Computed values

At the r²SCAN+rVV10 level, monoclinic P21/c Hf₀.₅Zr₀.₅O₂ with 18.8% cation-site Nd doping and 4.69% of O sites vacant for charge compensation (stress-free, Hf₁₃Zr₁₃Nd₆O₆₁ SQS supercell, one configuration) (remark: a more distorted form of the stress-free monoclinic phase is lower) shows an ECN of O of 3.2 and an average bond length of O of 2.151 Å.
According to r²SCAN+rVV10, monoclinic P21/c Hf₀.₇₅Zr₀.₂₅O₂ with 3.12% cation-site Ba doping and 1.56% of O sites vacant for charge compensation (stress-free, Hf₂₃Zr₈BaO₆₃ SQS supercell, one configuration) has an ECN of O of 3.4 and an average bond length of O of 2.130 Å.
At the r²SCAN+rVV10 level, Zn-doped tetragonal (P42/nmc) Hf₀.₅Zr₀.₅O₂ with Zn on 3.12% of cation sites and compensating vacancies on 1.56% of O sites (epitaxially strained to the (001) plane of the polar phase at +2% biaxial strain, in its own lowest-energy orientation, single Zr₁₆Hf₁₅ZnO₆₃ SQS) (remark: the tetragonal cell is distorted, and is tetragonal only on average) shows an ECN of O of 3.0 and an average bond length of O of 2.127 Å.
At the r²SCAN+rVV10 level, monoclinic ZrO₂, space group P21/c, with Gd on 6.25% and Ta on 6.25% of cation sites (stress-free, Zr₂₈Gd₂Ta₂O₆₄ SQS supercell, one configuration) shows an ECN of O of 3.4 and an average bond length of O of 2.141 Å.
At the r²SCAN+rVV10 level, Gd-doped tetragonal (P42/nmc) Hf₀.₅Zr₀.₅O₂ with Gd on 6.25% of cation sites and compensating vacancies on 1.56% of O sites (stress-free, Hf₁₅Zr₁₅Gd₂O₆₃ SQS supercell, one configuration) shows an ECN of O of 3.4 and an average bond length of O of 2.154 Å.
At the r²SCAN+rVV10 level, antipolar Pbca-Hf₀.₅Zr₀.₅O₂ with 6.25% of the host cations replaced by gallium and 1.56% of the oxygen sites left vacant to compensate (epitaxially strained to the (111) plane of the polar phase at -1% biaxial strain, in its own lowest-energy orientation, single Hf₁₅Zr₁₅Ga₂O₆₃ SQS) shows an ECN of O of 3.4 and an average bond length of O of 2.121 Å.
At the r²SCAN+rVV10 level, monoclinic HfO₂, space group P21/c, with Al on 6.25% and Ta on 6.25% of cation sites (epitaxially strained to the (001) plane of the polar phase at 0% biaxial strain, in its own lowest-energy orientation, single Hf₂₈Al₂Ta₂O₆₄ SQS) shows an ECN of O of 3.4 and an average bond length of O of 2.107 Å.
According to r²SCAN+rVV10, antipolar orthorhombic Hf₀.₅Zr₀.₅O₂ (Pbca) with 6.25% of the cations replaced by La and 3.12% of the anions by F (stress-free, Hf₁₅Zr₁₅La₂O₆₂F₂ SQS supercell, one configuration) has an ECN of O of 3.4, an average bond length of O of 2.148 Å, an ECN of F of 2.7 and an average bond length of F of 2.228 Å.
At the r²SCAN+rVV10 level, polar orthorhombic (Pca21) HfO2 with Sc on 12.5% of the cation sites and Ta on 12.5% of the cation sites (stress-free, one quasi-random Hf24Sc4Ta4O64 cell) shows an ECN of O of 3.4 and an average bond length of O of 2.116 Å.
According to r²SCAN+rVV10, tetragonal (P42/nmc) Hf0.5Zr0.5O2 with Ge on 6.25% of the cation sites (clamped to the polar phase's (111) plane at 0% biaxial strain, in its own lowest orientation, one quasi-random Hf15Zr15Ge2O64 cell) has an ECN of O of 3.0 and an average bond length of O of 2.093 Å.
At the r²SCAN+rVV10 level, polar orthorhombic (Pca21) Hf0.5Zr0.5O2 with Bi on 18.8% of the cation sites and compensating vacancies on 4.69% of the O sites (stress-free, one quasi-random Hf13Zr13Bi6O61 cell) shows an ECN of O of 3.3 and an average bond length of O of 2.151 Å.
According to r²SCAN+rVV10, P42/nmc ZrO₂ containing 6.25 cation% Gd, 3.12 cation% Ti and compensating vacancies on 1.56% of O sites (stress-free, Zr₂₉Gd₂TiO₆₃ SQS supercell, one configuration) has an ECN of O of 3.3 and an average bond length of O of 2.153 Å.